Simulation summary

Formula & Space group & System & Theory & Remark & Result \\
\hline
DMAC (AlMe2Cl) on bare Cu$_{2}$O(111) & - & molecular adsorbate, areal density 0.81 nm⁻² & RPA@PBEsol//r2SCAN+rVV10 & not checked against measurements; counts from the monomer, though the vapour can be largely dimers; the surface is metastable, as it has a lower form; at best metastable, as a reacted form is lower in r2SCAN+rVV10 & adsorption energy (negative if bound) -2.74 eV \\
substitutional C on one Al site 5.8 Å below the Al-terminated RuAl(100) surface & - & C displaced from the lattice site after relaxation & rev-vdW-DF2 & this method missed its lab check on pure metals & formation energy of substitutional C at the Al site with respect to CH$_{4}$(g) − 2 H$_{2}$(g) and Al(s) 4.81 eV \\
gas-phase reaction HfF4 → HfF3 + F & - & - & CCSD(T)//PBE0-D3(BJ) & not checked against measurements & ΔH$_{r}$(T = 298 K) 674.3 kJ mol⁻¹ \\
MoO$_{2}$(CH$_{3}$)Cl* on Mo(110) & - & - & rev-vdW-DF2 & - & longest carbon-hydrogen bond length in the adsorbate 1.15 Å; molybdenum–chlorine bond length in the adsorbate 2.51 Å; longest molybdenum-oxygen bond length in the adsorbate 2.24 Å \\
V_O filled by two H in amorphous In-Ga-Zn-O, In:Ga:Zn = 1:1:2 & - & averaged over sites & HSE06 (relaxed in HSE06) + transition-state theory with r2SCAN prefactors & a learned potential made the glass; not checked against measurements; in r2SCAN it would probably ionise first at some sites & log10(Γ/s⁻¹) of the minimum-barrier 2 H(metal) → H$_{2}$ transition, q = 0, T = 100 °C -2.6; log10(Γ/s⁻¹) of the minimum-barrier 2 H(metal) → H$_{2}$ transition, q = 0, T = 250 °C 2.0; log10(Γ/s⁻¹) of the minimum-barrier 2 H(metal) → H$_{2}$ transition, q = 0, T = 400 °C 4.5 \\
O interstitial in 1:2:1 (In:Ga:Zn) amorphous In-Ga-Zn oxide & - & site hosting a peroxide anion at net defect charge 0, cation–O distances 1.89 Å (Ga) and 2.09 Å (Zn) for one atom, 2.03 Å (Zn) and 2.16 Å (In) for the other & DD-PBE0 & a learned potential made the glass; not checked against measurements, and a related check on crystals missed; a single hole may be bound too weakly; one site in one model; a lower form of another sort isn't counted & (0/−) defect level below the bottom of the conduction band 0.71 eV; (−/2−) defect level below the bottom of the conduction band 2.43 eV; (0/−) defect level above the top of the valence band 3.24 eV; (−/2−) defect level above the top of the valence band 1.52 eV \\
ZrB$_{2}$ & P6/mmm, #191 & AlB$_{2}$ structure, sheared on the (11-22) plane in the [-1-123] direction, all other stresses zero & r2SCAN meta-GGA & - & stored elastic energy under 1.4% shear deformation 1.2 meV atom⁻¹; stored elastic energy under 3.5% shear deformation 7.4 meV atom⁻¹; stored elastic energy under 7% shear deformation 29.6 meV atom⁻¹; stored elastic energy under 10.5% shear deformation 66.1 meV atom⁻¹; stored elastic energy under 14% shear deformation 116.2 meV atom⁻¹; stored elastic energy under 17.5% shear deformation 178.9 meV atom⁻¹ \\
TaLiO$_{3}$ & R3c, #161 & LiNbO3-type structure, in hydrostatic tension & DFT (PBEsol) & - & hydrostatic stress σ$_{h}$ (tension positive) at 0.8% average linear strain 2.89 GPa; hydrostatic stress σ$_{h}$ (tension positive) at 2% average linear strain 6.35 GPa; hydrostatic stress σ$_{h}$ (tension positive) at 4% average linear strain 9.32 GPa; hydrostatic stress σ$_{h}$ (tension positive) at 5% average linear strain 9.55 GPa; hydrostatic stress σ$_{h}$ (tension positive) at 6% average linear strain 9.37 GPa; hydrostatic stress σ$_{h}$ (tension positive) at 7% average linear strain 9.04 GPa \\